DFT (r2SCAN) predicts that tetragonal CuCdO2 (I41/a) has a volumetric mass density of 7.52 g/cm³, an energy above the convex hull of competing phases of 135 meV per atom and a cohesive energy per atom of 3.54 eV atom⁻¹. DFT (r2SCAN) predicts that Ba2Al2Se5 (P21/c) has a volumetric mass density of 4.47 g/cm³, an energy above the convex hull of competing phases of 32 meV per atom and a cohesive energy per atom of 4.35 eV atom⁻¹. r²SCAN+rVV10 predicts that trigonal Sc2MgGeP4 (P3m1) has a volumetric mass density of 3.18 g/cm³, an energy above the convex hull of competing phases of 105 meV per atom, a cohesive energy per atom of 4.51 eV atom⁻¹ and a density of states at the Fermi level of 0.11 per eV per atom. r²SCAN+rVV10 gives triclinic Sb2SiTe5 (P-1) a volumetric mass density of 5.79 g/cm³, an energy above the convex hull of competing phases of 12 meV per atom, a cohesive energy per atom of 2.98 eV atom⁻¹ and a density of states at the Fermi level of 0.12 per eV per atom. DFT (r2SCAN) predicts that orthorhombic Mn5Ga3Ge2 (Cmcm) has a volumetric mass density of 6.84 g/cm³, an energy above the convex hull of competing phases of 86 meV per atom, a cohesive energy per atom of 3.36 eV atom⁻¹ and a density of states at the Fermi level of 0.63 per eV per atom. r²SCAN+rVV10 gives monoclinic Mg2Sc2Se5 (C2/m) a volumetric mass density of 4.37 g/cm³, an energy above the convex hull of competing phases of 10 meV per atom and a cohesive energy per atom of 4.58 eV atom⁻¹. DFT (r2SCAN) gives monoclinic BaMn3S4 (P2/c) a volumetric mass density of 3.53 g/cm³, an energy above the convex hull of competing phases of 35 meV per atom and a cohesive energy per atom of 4.37 eV atom⁻¹. DFT (r2SCAN) predicts that Zr2IrSn (P21/c) has a volumetric mass density of 9.72 g/cm³, an energy above the convex hull of competing phases of 74 meV per atom, a cohesive energy per atom of 6.17 eV atom⁻¹ and a density of states at the Fermi level of 0.62 per eV per atom. rev-vdW-DF2 predicts that orthorhombic TiSnSe3 (Pnma) has a volumetric mass density of 5.50 g/cm³ and a density of states at the Fermi level of 0.043 per eV per atom. DFT (r2SCAN) gives MnSn3 (P-1) a volumetric mass density of 7.05 g/cm³, an energy above the convex hull of competing phases of 127 meV per atom, a cohesive energy per atom of 3.15 eV atom⁻¹ and a density of states at the Fermi level of 0.48 per eV per atom. r²SCAN+U+rVV10 gives tetragonal Ga2TiO4Se (I4/mmm) a volumetric mass density of 4.90 g/cm³ and an energy above the convex hull of competing phases of 259 meV per atom. DFT (r2SCAN) gives Cu5GaO4 (P-1) a volumetric mass density of 6.81 g/cm³, an energy above the convex hull of competing phases of 39 meV per atom, a cohesive energy per atom of 4.24 eV atom⁻¹ and a density of states at the Fermi level of 0.10 per eV per atom. DFT (r2SCAN) predicts that hexagonal Mn2GeC (P63/mmc) has a volumetric mass density of 7.20 g/cm³, an energy above the convex hull of competing phases of 72 meV per atom, a cohesive energy per atom of 4.56 eV atom⁻¹ and a density of states at the Fermi level of 0.12 per eV per atom. DFT (r2SCAN) predicts that triclinic SrMo2O4 (P-1) has a volumetric mass density of 6.43 g/cm³, an energy above the convex hull of competing phases of 61 meV per atom and a cohesive energy per atom of 5.80 eV atom⁻¹. r²SCAN+rVV10 gives BaPdSc2O6 (P21/c) a volumetric mass density of 5.25 g/cm³, an energy above the convex hull of competing phases of 76 meV per atom and a cohesive energy per atom of 5.96 eV atom⁻¹. DFT (r2SCAN) predicts that tetragonal Ti4N5 (I4/m) has a volumetric mass density of 4.74 g/cm³, a cohesive energy per atom of 6.47 eV atom⁻¹ and a density of states at the Fermi level of 0.223 per eV per atom.